We ran r²SCAN+rVV10 on the etch step (*Si)(*SiH)2Si(NH2) + HCl(g) → (*Si)(*SiH)SiCl(NH2) + *SiH2 (HCl breaking the Si-Si chain bond) on Si(110), with one H on each top Si atom (1.25 nm² cell) (remark: not checked against measurements) and found that its E_ads of the reactant (negative if bound) is -0.42 eV, its ΔE (separated reactants → product) is 0.77 eV and its reaction energy E_rxn of product formation at the best site located, referenced to infinitely separated reactants is 0.49 eV.
We ran DFT-r2SCAN on substitutional Al on W sites at the (103)[010] symmetric tilt grain boundary of C11b-WSi2 (substituting for W 2.0 Å from the boundary plane, one solute atom per 1.00 nm²) (remark: not checked against measurements) and found that its solute segregation energy, referenced to a substitutional site in bulk WSi2 (negative values favour segregation) is -0.84 eV.
When the surface reaction CHCHCHC* + O* ⟶ CCHCHC* + OH* on the Rh(100) slab is calculated with RPBE//rev-vdW-DF2, the barrier height from the separately adsorbed reactants is 0.84 eV.
We ran optB88-vdW//rev-vdW-DF2 on Mo(CH2CHCH2)4 on O-precovered Mo(110) (9.1 O/nm²) (1.75 nm² cell) (remark: the same calculation in rev-vdW-DF2 missed its lab check on clean surfaces; it binds differently on the clean surface) and found that its ΔE_ads relative to the clean surface (positive = weaker adsorption) is 0.77 eV.
When gaseous Sc(NCO)3 (name: tris(isocyanato)scandium) is calculated with binary-encounter-Bethe (BEB) theory on G0W0 levels//ωB97X-D3(BJ) (remark: not checked against measurements), the total electron-impact ionization cross section Q_ion(100 eV) is 17.0 Å², the total electron-impact ionization cross section Q_ion(200 eV) is 14.5 Å², the total electron-impact ionization cross section Q_ion(500 eV) is 8.97 Å² and the total electron-impact ionization cross section Q_ion(1000 eV) is 5.56 Å².
When random substitution of cobalt by silver in cubic CoSi2 (cobalt disilicide) (No. 225) (5.8 per 100 lattice sites, or 17% of the Co sites, atoms at rest, averaged over directions) is calculated with LDA + Kubo-Greenwood on PBEsol geometries, the electrical resistivity in the T → 0 limit is 14.6 μΩ cm and the ratio of residual resistivity ρ_0 to defect content is 2.5 μΩ cm per % of sites.
We ran DFT-r2SCAN on the (Vac_O–C_O) defect complex in sapphire (alumina) (net spin 1 μB at charge +3 and 0 μB at charge +2) (remark: it has rearranged away from the named sites; one charge is never the lowest (negative U); such values missed their lab check) and found that its PL band width W(0 K) for electron capture by the +3 state is 0.79 eV.
When an N atom (bonded to H and 2 C, and to W of the surface) of intact adsorbed HNMe2 on bare W(110) (coverage 0.88 per nm²) is calculated with r²SCAN+rVV10, the N–H bond length is 1.02 Å, the N–C bond length is 1.48 Å, the d(N–W_surf) is 2.31 Å and the height along the surface normal, measured from the adsorbate-free slab's topmost heavy atom is 2.4 Å.